orthorhombic Tl3Lu2 [#43] was studied in DFT (r2SCAN), where its net magnetization equals 0.00 μ_B/atom.
hexagonal Ir3GdSi2 [#191] was studied in DFT (r2SCAN), where its net magnetization equals 0.00 μ_B/atom.
antiperovskite Mg3SbN was studied in DFT (PBE), where its net magnetization equals 0.00 μ_B/atom.
monoclinic Co5Ca3O10 [#8] was studied in r2SCAN+U (remark: the magnetic order is undecided), where its net magnetization equals 0.06 μ_B/atom.
Within PBE+U, layered MnLi2O3 [#12] (remark: the magnetic order is undecided) is found to have a net magnetization of 0.50 μ_B/atom.
Within r2SCAN+U, monoclinic NiLa4NaO8 [#12] is found to have a net magnetization of 0.00 μ_B/atom.
hexagonal Be3Os2Fe [#194] was studied in DFT (PBE), where its net magnetization equals 0.05 μ_B/atom.
Tl2WO4 [Fdd2] was studied in DFT (PBE), where its net magnetization equals 0.00 μ_B/atom.